Simulation summary

Compound & Symmetry & Method & Width of hyperbolic range [eV] & Mean interband ε2 from 800 to 2500 nm \\
\hline
SrPt$_4$B & P6/mmm & DFT-r2SCAN & 0.00 & 35 \\